- lanthanum yttrium lutetium oxide La₂YLuO₆ (space group P3m1): revTPSS (remark: doubtful: it includes the strain energy of another functional's geometry) formation energy from the elements -3.5 eV atom⁻¹
- WZrSe₃Te (space group P3m1): rev-vdW-DF2 formation energy from the elements -0.7 eV atom⁻¹